First-principles data

compound; symmetry; case; method; remark; result
B4-type GaN with 25% of its cation sites occupied by Sc, columnar dopant ordering along the c axis; -; homogeneous ferroelectric switching via the layered hexagonal (h-BN-like) state, Ga36Sc12N48 supercell, zero external stress; HSE06 on r2SCAN+rVV10 geometries; not checked against measurements; transition-state energy for polarization switching, relative to the initial polar state 285.9 meV per formula unit
single Co adatom on 1.5% biaxially tensile-strained Ru(0001); -; -; transition-state theory on PBEsol with r2SCAN+rVV10's prefactor; not checked against measurements; "site-to-site jump frequency per path along the easiest direction at 25 °C 3.5e+06 s⁻¹; site-to-site jump frequency per path along the easiest direction at 100 °C 5.5e+07 s⁻¹; site-to-site jump frequency per path along the easiest direction at 250 °C 1.3e+09 s⁻¹; site-to-site jump frequency per path along the easiest direction at 400 °C 7.2e+09 s⁻¹"
1T-hafnium disulfide; P-3m1; C on the S site; r2SCAN+rVV10; -; "QTAIM charge of the C atom with the defect in the +2 charge state -0.98 e; QTAIM charge of the C atom with the defect in the +1 charge state -1.15 e; QTAIM charge of the C atom with the defect in the -2 charge state -1.73 e"
the gas-phase dissociative electron attachment e⁻ + Cu(OiPr) → Cu + OiPr⁻; -; -; CCSD(T)//ωB97X-D3(BJ); not checked against measurements; 0 K thermochemical limit for the reaction 1.07 eV
clean RuAl(110) slab; -; etch step CCl4(g) → CCl3 (on 1 Ru) + Cl (on 1 Ru), where the CCl3 is held only through its Cl, with no bond from its C to the surface (CCl4 breaking its C-Cl bond), 1.00 nm² slab cell; r2SCAN+rVV10; "not checked against measurements; a far lower form of the product probably exists; its electronic state is in doubt; r2SCAN+rVV10's magnetism here may be an artefact; the product is barely a minimum"; transition-state energy relative to the final state, ETS − EFS 0.03 eV
cubic GaAuLi2; F-43m; crystal structure from r2SCAN; HSE06; -; ρ₀λ product (constant mean free path approximation) 8.89 ×10⁻¹⁶ Ω m²
gas-phase dissociative ionization e⁻ + TiH(NHMe)3 → Ti(NHMe)3 + H⁺ + 2 e⁻; -; -; ωB97M-V//ωB97X-D3(BJ); not checked against measurements; 0 K thermochemical limit for the reaction 16.12 eV
ionizing electron–Fe(C6H6) collision yielding C6H6⁺ + Fe + 2e in the gas phase; -; -; ωB97M-V//ωB97X-D3(BJ); "not checked against measurements; unsure, as CCSD(T) disagrees; spin-contaminated"; 0 K thermochemical limit for the reaction 9.37 eV
amorphous InGaZnO4 of low density (5.24 g/cm³); -; "O atom (bonded to 2 Ga and 1 Zn; 3.11 Å from the defect) at an O vacancy holding one H (charge +1; as H on metal; the missing O was bonded to 1 Ga and 2 Zn; nearest metals Ga at 1.6 Å, Zn at 2.0 Å, Zn at 2.1 Å, Zn at 3.4 Å and Ga at 3.6 Å)"; r2SCAN; "such values missed their lab check; a learned potential made the glass"; "NQCC C_Q for ¹⁷O 4.07 MHz; electric field gradient asymmetry parameter 0.38"
hexagonal gallium nitride; P63mc; Cu_i at the (10-10) IDB*, in the q = +1 charge state; HSE06 on r2SCAN geometries; not checked against measurements; segregation energy at the lowest-energy site in the fault (negative = bound) -0.944 eV
the reaction NiCp(NO)(g) + Si2H6(g) → NiSi2(s) + 2 C2H2(g) + CO(g) + 2 H2(g) + NH3(g); -; -; ωB97M-V with measured sublimation enthalpies and rev-vdW-DF2's formation energy of the solid; this method missed its lab check; ΔH_298K for the reaction -1.20 eV
Si2H6* → 2 SiH3* on O-precovered Mo(110) (10.7 O/nm²); -; slab cell with a surface area of 1.12 nm²; rev-vdW-DF2; "not checked against measurements; the layer rearranges into a higher form than its reference, and a lower one may exist; an adsorbate has partly split; an adsorbed state may be short-lived; it may split as it lands; the layer has a lower arrangement that the search missed"; reaction energy with each species adsorbed separately -1.53 eV
CH3CH(CH)NC(CH3)N + O → CH3CH(C)NC(CH3)N + OH reaction with all species adsorbed on Co(0001); -; -; rev-vdW-DF2; this method missed its lab check; ETS − EIS, with the reactants adsorbed separately as the initial state 1.36 eV
Cl_O defect in a-In-Ga-O (In/Ga = 2/1); -; site-averaged, EF at the CBM, relative to ½Cl2 and ½O2; HSE06; "a learned potential made the glass; not checked against measurements; some sites trap no further electrons; some of its traps are shallow in r2SCAN, and may ionise in a larger cell"; defect formation energy E^f[X^q] for q = -1 3.91 eV
amorphous InGaZnO_x (In/Ga/Zn molar ratio 4/2/3); -; O atom (bonded to 3 In and 1 Zn at 2.08 to 2.21 Å), quenched sample no. 4, free of defects; LAK on r2SCAN geometries; "such values missed their lab check; a learned potential made the glass"; NQCC C_Q for ¹⁷O 1.94 MHz
AlN(10-10) surface with every topmost Al capped by one NH2 and every topmost N by one H; -; "surface N atom (bonded to H and Al, and to Si of the adsorbate; level with the adsorbate-free surface's top heavy atom) beside the adsorbed product of the step N-H* + SiH2Cl2 → N-SiH2Cl* + HCl, at a coverage of 1.08/nm²"; r2SCAN on r2SCAN+rVV10 geometries; the product may have lower forms; "ground-state QTAIM charge of N -1.97 e; Bader charge on core-ionised N, counting the hole's positive charge -1.55 e"
monoclinic HfO2(-111) hydroxylated to 2.3 bridged and 2.3 terminal OH groups/nm²; -; "surface Hf atom (bonded to 6 O, and to Cl of the adsorbate; 2.0 Å below the adsorbate-free surface's top heavy atom) beside reacted SiMe3Cl (split into C3H9Si (on O) and Cl (on Hf)), at a coverage of 0.76/nm²"; r2SCAN+rVV10; other products may be lower; "shortest Hf–O bond length 2.07 angstrom; d_max(Hf–O) 2.24 angstrom; distance from surface Hf to the bonded Cl atom of the adsorbate 2.52 angstrom"
RuO4 adsorbed on amorphous SiO2 functionalized with Si-CH3 groups at 4.1 per nm²; -; associative (non-dissociative) adsorption at 0.69 nm⁻²; HSE06-D3//r2SCAN+rVV10; "not checked against measurements; one small patch, and a learned potential made the glass; at best metastable, as a reacted form is lower in r2SCAN+rVV10"; E_ads (negative for stable adsorption) -0.65 eV
gas-phase reaction SeBr2 → SeBr + Br; -; -; PBE0-D3(BJ); -; "bond dissociation enthalpy at 298 K 200.1 kJ mol⁻¹; entropy change of the reaction at 298 K and 1 bar 115 J/(mol K)"
hydroxylated monoclinic ZrO2 (-111) surface with a bridging OH density of 4.5 nm⁻²; -; "reaction O-H* + Ru(tmm)(CO)3 → O-Ru(CO)3(tmm·H)* (Ru(tmm)(CO)3 = tricarbonyl(trimethylenemethane)ruthenium) at a full inhibitor layer of butanethiol (bound by BuSH + OH* → C4H9S* + H2O; 3.0 per nm²), in-plane cell area 1.33 nm²"; ωB97M-V//r2SCAN+rVV10; "not checked against measurements; other bonds change too"; reaction energy to the adsorbed products, relative to the separated reactants 0.06 eV
amorphous InGaZnO_x (In/Ga/Zn molar ratio 2/3/1); -; "H atom (of a hydroxyl; nearest O at 0.977 and 2.00 Å; its O has In at 2.14 Å (which has 5 O), In at 2.31 Å (6 O), In at 2.38 Å (6 O)) at an O vacancy holding two H (charge +2; as one H on metal and a hydroxyl; the missing O was bonded to 2 In, 1 Ga and 1 Zn; nearest metals Ga at 1.8 Å, In at 2.2 Å, Zn at 2.5 Å, In at 2.5 Å and In at 3.6 Å)"; LAK on r2SCAN geometries; "such values missed their lab check, which had only other elements; a learned potential made the glass"; "²H quadrupolar coupling constant (C_Q) 0.258 MHz; electric field gradient asymmetry parameter 0.07"
La,Ta-codoped polar orthorhombic Hf0.5Zr0.5O2 (Pca2₁) with 3.12% La and 3.12% Ta on the cation sites; -; cell and ions relaxed to zero stress, single Hf15Zr15LaTaO64 SQS cell, single-domain state, 1 along the long axis, 3 along P measured from the fluorite phase; r2SCAN; not checked against measurements; "d33 piezoelectric coefficient -2.0 pm/V; d31 piezoelectric coefficient -5.2 pm/V; d32 piezoelectric coefficient -1.9 pm/V; d15 piezoelectric coefficient -4.1 pm/V; d24 piezoelectric coefficient 7.9 pm/V; piezoelectric strain coefficient d33,f of a laterally clamped film, along c -4.01 pm/V"
interstitial O in amorphous In-Zn oxide (In:Zn = 1:1); -; at a site where it rests at charge 0 as a peroxide ion, with O bonded to Zn at 1.94 Å, In at 2.22 Å, Zn at 2.38 Å, and O bonded to Zn at 1.95 Å, In at 2.28 Å, Zn at 2.47 Å; DD-PBE0; "a learned potential made the glass; not checked against measurements, and a related check on crystals missed; a single hole may be bound too weakly; one site in one model"; effective correlation energy U -1.02 eV
[Co(C2H8N2)(H2O)4]²⁺ complex in water; -; "octahedral, quartet, ligand bound by 2 amine N; ligand, in any protonation state: ethylenediamine"; ωB97M-V/SMD//B3LYP-D4 with no outer waters; -; "lowest Wiberg bond order from Co to the ligand's amine N 0.21; highest Wiberg bond order from Co to the ligand's amine N 0.22; lowest Co–O(H2O) WBI 0.14; Co–H₂O Wiberg bond order (highest value) 0.15"
CH3I adsorbed on Mo/N-terminated β-Mo2N(001); -; -; detailed balance with unit sticking on RPBE//rev-vdW-DF2; the same calculation in rev-vdW-DF2 missed its lab check on binding energies; "common logarithm of the desorption rate coefficient k_des in s⁻¹ at 200 °C 11.5; common logarithm of the desorption rate coefficient k_des in s⁻¹ at 300 °C 12.0; common logarithm of the desorption rate coefficient k_des in s⁻¹ at 400 °C 12.3"
Mg/Zr co-substituted wurtzite GaN with cation-site fractions of 25% Mg and 25% Zr; -; zero stress, single Ga24Mg12Zr12N48 SQS, homogeneous polarization switching via the nonpolar h-BN-like phase; r2SCAN+rVV10; "this method missed its lab check; real films switch at far lower fields"; "Ec,int from the path's maximum slope, forward direction 12.1 MV/cm; intrinsic Ec from the steepest slope of the path (backward) 13.0 MV/cm"
amorphous In-Ga oxide (In:Ga = 1:1); -; "interstitial H (charge 0; as a hydroxyl; nearest metals Ga at 2.4 Å, Ga at 2.6 Å, In at 2.7 Å, In at 2.8 Å and Ga at 2.8 Å)"; r2SCAN; "not checked against measurements; a learned potential made the glass; this form is never the stable one in HSE06"; "standard deviation of the complete electron paramagnetic resonance line shape from hyperfine coupling to indium, gallium and hydrogen nuclei 481.3 mT; second-moment width √M2 of the full In, Ga and H ESR hyperfine envelope omitting the nucleus with the largest share of M2 40.7 mT; spin PR (fraction of the ~180-atom supercell) 0.030"
P diffusion along the Σ5 (310)[001] symmetric tilt grain boundary in fcc Cu; -; -; r2SCAN; this method missed its lab check; "migration barrier of the P_Cu–V_Cu complex in the [001] direction 0.74 eV; migration barrier of the P_Cu–V_Cu complex in the [1-30] direction 1.18 eV; migration energy of the P interstitial or interstitialcy along [001] 0.53 eV"
F-terminated Si(111) with one F per top-layer Si atom; -; "etch step (*Si)2SiF2 + HF(g) → (*Si)SiF3 + *SiH (HF breaking the Si-Si back bond; once the site has reacted with 1 F2), 1.15 nm² slab cell"; HSE06-D3(BJ)//r2SCAN+rVV10 with a ωB97M-V cluster correction; "r2SCAN+rVV10 missed its lab check on barriers; an adsorbed atom starts beneath the surface"; "barrier height measured from the adsorbed state 1.44 eV; ETS relative to the separated reactants 1.28 eV; overall activation barrier (maximum energy increase from any state to a subsequent one) 1.44 eV"
cubic platinum; Fm-3m; freestanding NW (wire axis ∥ [110], D = 0.98 nm), 14 atoms per unit cell; r2SCAN on rescaled PBEsol geometries; this method missed its lab check on elements' work functions; electron work function 5.54 eV
alpha-alumina; -; C–Si complex (C_O–Si_Al), charge -3, C1 symmetry, local vibrational mode: the highest of 2, shared by the defect's C and Si; RPBE at r2SCAN's lattice; its lab check passed, but had no case like this; harmonic vibrational frequency 1116 cm⁻¹
a-HfO2 on a-In3GaZn2O8; -; "O atom (bonded to 1 H at 0.96 Å, 1 Zn at 2.14 Å and 2 Hf at 2.15 to 2.76 Å; bonded to the added H; 1.0 Å into the amorphous HfO2 from the interface) at interstitial H (charge +1; 0.2 Å into the amorphous HfO2 from the interface) in a stack"; HSE06 ΔSCF; "atoms' shifts narrowly missed their lab check; one small model of the interface; includes this model's interface dipole"; O 1s core-level shift with respect to the mean binding energy in the interior of a-In3GaZn2O8 without the defect 1.76 eV